According to GGA-PBEsol, GeBiF5 (C2/c) has an atomic volume of 19.4 Å^3/atom.
At the HSE06 hybrid DFT level, MnReAl10 (Imm2, No. 44) shows a Hill-averaged shear modulus G_H of 76.79 GPa, an isotropic Young's modulus in the Voigt–Reuss–Hill (VRH) scheme of 193.8 GPa, a highest Γ-point phonon frequency of the simulation cell of 456.1 cm^-1, an enthalpy of mixing ΔH_mix from the P-62m end members MnAl5 and ReAl5 of 3.982 meV/atom, a Poisson's ratio (Voigt–Reuss–Hill average) of 0.262 and a longitudinal acoustic velocity (polycrystalline average) of 6.963 km/s.